DFT results

formula	case	method	shortest bond length of Ga at its most favourable position at the domain wall [Å]	Bader atomic charge of Ga in the minimum-energy configuration at the domain wall [e]	smallest Ga bond length, lower-energy domain [Å]	Ga Bader charge in the more stable domain [e]
substitutional Ga on the Al site at the 180° domain wall lying in the (21-30) plane of wurtzite AlN	array of kinks spaced 2.5 cells apart on an IDB*, wall moves as the kinks move, defect of charge 0, wall area 123 Å²/defect	r²SCAN+rVV10	1.94	1.66	1.94	1.66